With optB86b-vdW, we obtain for ordered Mo0.25W0.75O3 (Pm, monoclinic) a volume per atom of 14 Å³ per atom.
With PBEsol+D3(BJ), we obtain for AsGa2N (P3m1, trigonal) a volume per atom of 17 Å³ per atom.